Simulation summary

1. (10-10) face of AlN whose topmost Al atoms each carry one NH2 and whose topmost N atoms each carry one H, band of the wag of NH2 bonded to Al (one mode per cell) at the reacting site after the step N-H* + Hf(NMe2)4 → N-Hf(NMe2)3* + HNMe2, cell area 0.9 nm²: r2SCAN+rVV10 (remark: not checked against measurements; noisy force constants; the product may have lower forms; less sure, as it couples to atoms that were held) infrared intensity (per cell, field normal to the surface) 1.3 km/mol
2. β-Ga2O3 (C2/m), Li on Ga's site next to interstitial Li, charge 0, spin 1/2, on the Ga site with 4 O at a mean 1.84 Å, about C1 symmetry, nucleus: Li with 4 O at 1.79 to 2.10 Å, 1 Li at 2.24 Å and 1 Ga at 2.54 Å, part of the defect, 1.9 Å from the atom with the most spin: HSE (remark: a lower, rearranged state exists) principal ⁷Li hyperfine value (smallest in size) -4.19 MHz, principal ⁷Li hyperfine value (middle in size) -4.73 MHz, principal ⁷Li hyperfine value (largest in size) 5.34 MHz
3. cleavage of the Zr–O bond by aqueous HF2⁻ in the Zr(OH)3-OZr(OH)3 cluster model of ZrO2, explicit solvation by 2 further H2O, 1 mol dm⁻³ etchant, mechanism in which the metal first coordinates the new ligand: ωB97M-V/SMD//B3LYP-D4 (remark: this method missed its lab check; includes the metal's uptake of water; the metal may hold too few waters; forms with a further bridge, which can be much lower, were left out) Gibbs energy of the third intermediate relative to the separated reactants (with the bond whole and a new group other than water on the metal, 25 °C) -150.0 kJ/mol, Gibbs energy of the fourth transition state relative to the separated reactants (Zr-O breaks, 25 °C) -88.8 kJ/mol, Gibbs energy of the product complex relative to the separated reactants (25 °C) -101.7 kJ/mol
4. BAs (F-43m), in biaxial tension in (111), equal strains in the plane, free along its normal: RPBE mean in-plane true stress (at 0.8% biaxial strain) 2.59 GPa, mean in-plane true stress (at 2% biaxial strain) 6.11 GPa, mean in-plane true stress (at 4% biaxial strain) 11.1 GPa, mean in-plane true stress (at 6% biaxial strain) 15.1 GPa, mean in-plane true stress (at 8% biaxial strain) 18.2 GPa, mean in-plane true stress (at 10% biaxial strain) 20.6 GPa
5. 4H-SiC (P63mc), P on Si's site next to interstitial F, 4H polytype, charge 0, Cs symmetry, atom: the defect's P, with 4 C as neighbours: r²SCAN (remark: further local modes may be missing) on-site force constant (stiffest axis, with all other atoms held) 30.3 eV/Å², on-site force constant (middle axis, with all other atoms held) 29.9 eV/Å², on-site force constant (softest axis, with all other atoms held) 26.9 eV/Å²
6. HfZrO4 (P21), interstitial Co, an ordered alloy: HSE (remark: a lower state may be missing; less sure for a partly filled d or f shell; the host's gap may be too narrow; this method missed its lab check) transition level above valence band (+3/+2) 1.62 eV, transition level below conduction band (+3/+2) 4.12 eV, transition level above valence band (+2/+1) 2.84 eV, transition level below conduction band (+2/+1) 2.90 eV, transition level above valence band (+1/0) 4.33 eV, transition level below conduction band (+1/0) 1.41 eV
7. thermal ALD of NiSi on Ni/Si-terminated NiSi(010) (axes b < a < c) from Ni(iPr-amd)2, then SiH3N(CH3)2, doses: 10 Pa for 2 s then 100 Pa for 10 s, with 5 s purges, iPr-amd: N,N'-diisopropylacetamidinate: a mean-field microkinetic model on r2SCAN+rVV10//rev-vdW-DF2 (worse than guessing on published processes) (remark: this model missed its lab check; growth from the precursor alone may be false; the precursor already loosens a ligand as it lands; the model has no sink for the precursor's carbon, so any that stays limits growth; no growth of NiSi, with solid C favoured; that may be false, as this functional puts deposition too far uphill) net Ni growth per cycle (200 °C) 0.00 atoms/nm², net Si growth per cycle (200 °C) 0.00 atoms/nm²
8. transition state of the gas-phase ligand metathesis of RuHCl(CO)3 with SiH4 yielding RuH2(CO)3 and SiH3Cl, on the singlet surface: ωB97X-D3(BJ) Ru-Cl distance (breaking bond) 2.48 Å, Ru-Cl Mayer bond order (breaking bond) 0.49, Si-H distance (breaking bond) 1.85 Å, Si-H Mayer bond order (breaking bond) 0.32, Ru-H distance (forming bond) 1.66 Å, Ru-H Mayer bond order (forming bond) 0.55
9. vapor-phase ligand metathesis of SiH(CH3)3 with SiH4 giving SiH2(CH3)2 and SiH3CH3: transition-state theory with Eckart tunneling on ωB97M-V//ωB97X-D3(BJ) (remark: not checked against measurements) log10 of the reaction probability per collision (100 °C, high-pressure limit) -45.0, log10 of the reaction probability per collision (200 °C, high-pressure limit) -36.4, log10 of the reaction probability per collision (300 °C, high-pressure limit) -30.8, log10 of the reaction probability per collision (400 °C, high-pressure limit) -26.8
10. elementary step W(CH3)(CH)* + * → W(CH)* + CH3* on W(110): optB88-vdW//rev-vdW-DF2 (remark: the same calculation in rev-vdW-DF2 missed its lab check) activation barrier from the adsorbed reactant 0.59 eV
11. isolated slab with 6 metal-atom layers built from bulk ferroelectric Pca21 ZrO2 in the (100) orientation, polar axis along c, 1×2 supercell, clean surfaces, 2 Nd substituting for Zr in the outermost cation layer, 1 O vacancy, both per 51 Å² supercell: LDA on r2SCAN+rVV10 geometries (remark: the same calculation in r2SCAN+rVV10 missed its lab check; the doped film is only metastable; the doped film is only metastable with the dopants in the middle) segregation energy from the film's middle (negative if favorable) -0.790 eV per Nd
12. amorphous InGaZnO4 with 6.9 OH per nm², band of the bend of OH bonded to Ga (the higher in wavenumber of 2 such; one mode per cell) at the reacting site after the step O-ZrCl3* + H2O → O-ZrCl2(OH)* + HCl (earlier: ZrCl4 binds at O-H and loses Cl as HCl), 1.2 nm² cell: r2SCAN+rVV10 (remark: not checked against measurements; one small patch, and a learned potential made the glass; other bonds also changed, which the equation doesn't show; the product may have lower forms) infrared intensity (per cell, field normal to the surface) 7.7 km/mol
13. monoclinic hafnium dioxide (#14), vacancy–Si defect pair (VO–SiHf), O site type: 3 × Hf at mean 2.08 Å, spin polarization 0 μB at q = 0 and 1 μB at q = -1: DD-r2SCAN (remark: one vibration describes it poorly; the carrier changes its orbital on the way; from an extrapolated curve; such barriers missed their lab check, and real ones can be far lower) classical capture barrier from the configuration-coordinate curves (electron capture at charge 0) 0.00 eV
14. cubic ordered Mg0.25Zn0.75Se (#215), Rh incorporated on the Mg sublattice (RhMg), atomically ordered alloy, each species in equilibrium with its pure elemental phase: HSE (remark: a hybrid suits this metal reservoir poorly; not checked against measurements) formation energy with Fermi level in mid gap 2.96 eV, most stable charge with Fermi level in mid gap 0.00 e, formation energy with Fermi level at valence band top (charge +2) 2.44 eV, formation energy with Fermi level at valence band top (charge +1) 2.51 eV, formation energy with Fermi level at valence band top (charge 0) 2.96 eV, formation energy with Fermi level at valence band top (charge -1) 5.03 eV
15. one Y atom incorporated in the a-SiC:H network with 42% H, Fermi energy at midgap: r2SCAN+rVV10 on r2SCAN geometries (remark: not checked against measurements; the glass is a bond-switching model) most stable charge state 1 e
16. hydroxylated wurtzite ZnO(0001) with a bridging OH density of 5.6 × 10¹⁴ cm⁻², surface Zn atom (bonded to 4 O; 1.3 Å below the adsorbate-free surface's top heavy atom; one of 2 alike) beside intact adsorbed CO2, surface coverage 0.92 nm⁻²: PBEsol ΔSCF on r2SCAN+rVV10 geometries (remark: the slab has an unscreened polarization field; the slab's own field lowers the top's lines by roughly 0.2 eV against the substrate's; its calibration, in a metal, may not carry over; a bond of the surface opens) core-level Zn 2p3/2 binding energy (from the vacuum level of the adsorbate-free surface, calibrated to one measured line) 1024.47 eV
17. Co(0001) (clean surface), surface Co atom (bonded to 9 Co, and to Si of the adsorbate; level with the adsorbate-free surface's top heavy atom) beside the adsorbed product of the step SiH3(NiPr2) → SiH3* + NiPr2*, surface coverage 1.19 nm⁻²: PBEsol ΔSCF on r2SCAN+rVV10 geometries (remark: its lab check passed, but had no case like this; the product may have lower forms; about the mean of a spin-split line) core-level Co 2p3/2 binding-energy shift (relative to the substrate's own line) -0.07 eV
18. (101) surface of α-cristobalite SiO2 with 4.9 Q³ silanols/nm², band of the O-H stretch of OH bonded to Si (one mode per cell) at the reacting site before the step O-SiMe3* + BCl3 → O-BCl2* + SiMe3Cl (earlier: SiMe3(NMe2) binds at O-H and loses NMe2 as HNMe2), cell area 1.6 nm²: GGA-PBEsol (remark: not checked against measurements) infrared intensity (per cell, field normal to the surface) 30 km/mol
19. step CH3CH2I* → C2H5* + I* on TMM-precovered Ru(0001) (2.9 TMM/nm²), 1.02 nm² cell, tmm: trimethylenemethane: RPBE//rev-vdW-DF2 (remark: the reactant is unbound in this method, so this means little) activation barrier from the adsorbed reactant 2.40 eV
20. (2×2)-O/Ir(111) (¼ ML, fcc hollow) after adsorption of 23.6 F per nm², reaction HF(g) → F(surface) + 1/2 H2(g), 1.02 nm² surface cell: r2SCAN+rVV10 (remark: this method missed its lab check; a rebuilt layer, which a real surface needn't reach) mean reaction energy (from zero up to this coverage) 0.70 eV
21. Ge–O bond cleavage of the Ge(GeH3)(OH)2–OGeH3 cluster (native GeOx model) by HF in water, with 3 extra explicit water molecules and 1 M etchant, via an associative route: PBE0-D3(BJ)/SMD//B3LYP-D4 (remark: this method missed its lab check; the change with temperature is unreliable) log10 of the Eyring rate per bond in s⁻¹ (80 °C, 1 mol/L of etchant) 2.5
22. Pt(111) with one fcc-bound O atom per four top-layer Pt atoms (2×2 periodicity), Ru atom (in C8H10O2Ru; bonded to 6 C, and to O of the surface) of the adsorbed product of the step Ru(dmbd)(CO)3 → Ru(dmbd)(CO)2* + CO* (dmbd = 2,3-dimethylbutadiene), surface coverage 0.94 nm⁻²: r2SCAN on r2SCAN+rVV10 geometries (remark: the program warned about the relaxation's electronic state; the product may have lower forms) Bader charge of Ru (ground state) 0.83 e, Bader charge of Ru (with the core hole, counting its charge) 0.44 e, adsorbate's gain of Bader electrons with the core hole (which overstates the charge transfer) 1.03
23. vitreous Si4O5N2, reaction Si-O + H2 → Si-H + H-O of one molecule with one Si-O bond, attack on Si bonded to 2 O and 2 N, cleaving one typical 1.65 Å bond to O that bridges 2 Si at 139°: r2SCAN+rVV10 (remark: a learned potential made the glass) zero-point correction to the energy of the molecule beside the bond before it reacts (relative to the free gas and the empty glass) 0.12 eV, zero-point correction to the reaction energy (from the free gas and the empty glass) 0.29 eV
24. hexagonal vanadium disilicide (#180), unsupported Ø 0.97 nm nanowire with [2-1-10] axial orientation, made, 27 atoms per unit cell, composition V9Si18, T = 300 K, transport along the wire axis: PBEsol on rescaled r2SCAN geometries (remark: not checked against measurements; partly reconstructed from the ideal cut) ballistic conductance 4.12 G₀, ballistic conductance per cross-sectional area 0.430 ×10¹⁵ S/m², ratio to the bulk's ballistic conductance per area 0.999, ratio to the bulk's conductivity (at the same constant relaxation time) 0.984, share of the ballistic conductance in the majority spin channel 53 %
25. reaction Al(Cp)* → Al* + (Cp)* on Al-terminated NiAl(100): optB88-vdW//rev-vdW-DF2 (remark: the same calculation in rev-vdW-DF2 missed its lab check; an adsorbate's ring lies on the surface, and has nearly left its metal; the barrier may be far too high, as the path may not begin at the reactant's lowest pose) activation barrier from the adsorbed reactant 0.60 eV
26. a-In–Ga–Zn–O with cation ratio In:Ga:Zn = 3:2:1, O atom (neighbours Ga at 1.89 Å (which has 4 O), In at 2.22 Å (6 O), Zn at 2.25 Å (5 O), In at 2.46 Å (6 O), In at 2.54 Å (4 O); 3.01 Å from the defect) at an O vacancy (charge 0; the missing O was bonded to 1 In, 1 Ga and 1 Zn; nearest metals In at 1.8 Å, Ga at 2.5 Å, Zn at 2.6 Å, Zn at 2.7 Å and In at 3.3 Å): LAK on r2SCAN geometries (remark: such values missed their lab check; a learned potential made the glass; it may ionize in a larger cell) quadrupole coupling C_Q of ¹⁷O 3.40 MHz, field-gradient asymmetry η 0.21
27. reaction of RhF6 with HCOOH to form Rh(HCOO)F5 and HF in the gas phase: transition-state theory with Eckart tunneling on PBE0-D3(BJ)//ωB97X-D3(BJ) (remark: the same calculation in ωB97M-V missed its lab check on rates; another path may be far faster) log10 of the rate constant in cm³ molecule⁻¹ s⁻¹ (100 °C, high-pressure limit) -27.7, log10 of the rate constant in cm³ molecule⁻¹ s⁻¹ (200 °C, high-pressure limit) -24.6, log10 of the rate constant in cm³ molecule⁻¹ s⁻¹ (300 °C, high-pressure limit) -22.5, log10 of the rate constant in cm³ molecule⁻¹ s⁻¹ (400 °C, high-pressure limit) -21.0
28. alpha-germanium, Sb–Ga defect pair (SbGe–GaGe), at the measured lattice, charge 0, atom: Ga with 3 Ge at 2.41 Å and 1 Sb at 2.61 Å, part of the defect: r²SCAN Bader charge of Ga (ground state) 0.33 e
29. hydroxylated rutile SnO2(110) with terminal OH at 4.7 nm⁻² and bridging OH at 4.7 nm⁻², reaction OH* + H2O2 → OOH* + H2O (surface group's replacement), 1.29 nm² surface cell: transition-state theory on RPBE//r2SCAN+rVV10 (remark: not checked against measurements; a lower path may exist; sensitive to the slab's thickness) log10 of the rate of crossing the barrier in s⁻¹ (from the gas at 1 Torr, per free site, 100 °C) -14.4, log10 of the rate of crossing the barrier in s⁻¹ (from the gas at 1 Torr, per free site, 200 °C) -11.1, log10 of the rate of crossing the barrier in s⁻¹ (from the gas at 1 Torr, per free site, 300 °C) -9.0, log10 of the rate of crossing the barrier in s⁻¹ (from the gas at 1 Torr, per free site, 400 °C) -7.5
30. reaction of Sn(CH3O)(CH3)3 with CH3OH to form Sn(CH3O)2(CH3)2 and CH4 in the gas phase: ωB97X-D3(BJ) Sn-C distance (reacting bond in the first reactant) 2.13 Å, Sn-C Mayer bond order (reacting bond in the first reactant) 1.03, Hirshfeld charge on the Sn in the first reactant 0.59 e, H-O distance (reacting bond in the second reactant) 0.96 Å, H-O Mayer bond order (reacting bond in the second reactant) 0.98
31. encounter complex for gas-phase conversion of Zr(CH3)3Cl and Al(CH3)3 into Zr(CH3)4 and Al(CH3)2Cl by ligand exchange, S = 0: r2SCAN-D4//ωB97X-D3(BJ) (remark: not checked against measurements) enthalpy at 298 K relative to the separated reactants -72.9 kJ/mol
32. solid Ga2(NHtBu)2(NMe2)4, molecular solid in P21/c, primitive cell of 2 formula units, assumed to pack like the corresponding aluminum compound: rev-vdW-DF2 mean Ga-N bond length 1.950 Å, shortest intermolecular H-H contact 2.11 Å, shortest intermolecular C-H contact 2.80 Å, shortest intermolecular N-H contact 2.92 Å